{"compound": "HfSn2O6", "space_group": "P-31m", "method": "DD-RSH-CAM", "theoretical band gap [eV]": 6.12}